When AlZnSbTe [Pmn2₁] is calculated with G0W0 with spin-orbit coupling, the computed band gap is 2.1 eV.